First-principles data

formula; symmetry; case; theory; remark; result
ordered In0.25Ga0.5Al0.25Sb; Amm2; neutral v_Sb (next to 1 Al, 2 Ga and 1 In), 32-atom simulation cell; HSE06; -; calculated energy separation between the highest filled and lowest empty states 0.000 eV
K3NO3; I4cm; -; M08-HX; -; calculated energy separation between the highest filled and lowest empty states 4.426 eV
TlAlI4; P21/c; Te substituting for I (site 1 of 4), 1 in 16; DD-RSH-CAM; -; "calculated energy separation between the highest filled and lowest empty states 2.635 eV; total magnetization of the cell 1 μ_B; maximum site-projected spin moment 0.581 μ_B"
ordered W0.25Mo0.75S0.5Te1.5; Cm; neutral v_Mo (site 3 of 3), 24-atom simulation cell; r2SCAN+rVV10; -; calculated energy separation between the highest filled and lowest empty states 0.000 eV
ordered GaP0.125As0.875; Fmm2; neutral As_Ga (site 2 of 4), 32-atom simulation cell; LDA; -; calculated energy separation between the highest filled and lowest empty states 0.000 eV
calcium chromium fluoride (CaCrF6); R-3; Zn_Ca, sublattice concentration 1/4; HSE06; -; "calculated energy separation between the highest filled and lowest empty states 3.094 eV; total magnetization of the cell 8 μ_B; maximum site-projected spin moment 1.936 μ_B"
barium lanthanum ruthenium oxide (Ba2LaRuO6); R-3; Cl_O, sublattice concentration 1/18; HISS; not the ground state; "calculated energy separation between the highest filled and lowest empty states 1.300 eV; total magnetization of the cell 8 μ_B; maximum site-projected spin moment 2.019 μ_B"
GaAlNP; P3m1; -; r2SCAN; -; calculated energy separation between the highest filled and lowest empty states 0.000 eV
ordered Ga0.5Al0.5P0.75Sb0.25; Amm2; Sn_Sb, sublattice concentration 1/4; PBEsol; -; calculated energy separation between the highest filled and lowest empty states 0.000 eV
ordered CoGe0.5Si0.5; R3; -; vdW-DF-C09; -; calculated energy separation between the highest filled and lowest empty states 0.000 eV
ordered Cd0.5Hg0.5Se0.5Te0.5; R3m; neutral v_Cd, 28-atom simulation cell; PBEsol; -; calculated energy separation between the highest filled and lowest empty states 0.000 eV
TaNb5As2P4; P1; -; SCAN+rVV10; -; calculated energy separation between the highest filled and lowest empty states 0.000 eV
silver gold selenide (Ag3AuSe2); I4_132; Bi_Se, sublattice concentration 1/8; HSE06; -; calculated energy separation between the highest filled and lowest empty states 0.000 eV
silver mercury gallium selenide (AgHg2GaSe4); I-42m; Tl_Hg, sublattice concentration 1/8; PBEsol; -; calculated energy separation between the highest filled and lowest empty states 0.000 eV
ordered Sn0.4375Ge0.5625; P1; -; optPBE-vdW; -; calculated energy separation between the highest filled and lowest empty states 0.000 eV
SnGe5Si8; Imm2; P_Ge (site 3 of 5), sublattice concentration 1/10; PBEsol; -; calculated energy separation between the highest filled and lowest empty states 0.000 eV
ordered InP0.75As0.25; Pm; neutral v_P (site 1 of 6), 32-atom simulation cell; HSE06; -; calculated energy separation between the highest filled and lowest empty states 0.000 eV
SbSe; C2/m; -; r2SCAN+D3(BJ); -; calculated energy separation between the highest filled and lowest empty states 0.000 eV
HfZrS2Te2; -; sheet; HSE06; -; calculated energy separation between the highest filled and lowest empty states 0.176 eV
Cu2CdSnSTe3; Cm; Cl substituting for Te (site 2 of 2), 1 in 12; HSE06; -; calculated energy separation between the highest filled and lowest empty states 0.000 eV
TiSnS3Se; P3m1; Bi_S (site 6 of 6), Bi doping level: 5.56%; rev-vdW-DF2; -; calculated energy separation between the highest filled and lowest empty states 0.000 eV
strontium cobalt ruthenium oxide (Sr3CoRuO6); R-3c; Fe_Ru, sublattice concentration 1/4; PBEsol; doubtful: the moment doesn't fit the electron count, so bands are partly filled on this k-mesh; calculated energy separation between the highest filled and lowest empty states 0.000 eV
Pb3SnSSe3; Amm2; neutral Sn vacancy, 32-atom cell; LDA; doubtful: the cells may differ in a second way, such as a distortion that only some of them made, so their differences needn't come from the stated change; calculated energy separation between the highest filled and lowest empty states 0.060 eV
SnSiTe3; P-1; In substituting for Sn, 1 in 6; mBEEF; -; calculated energy separation between the highest filled and lowest empty states 0.000 eV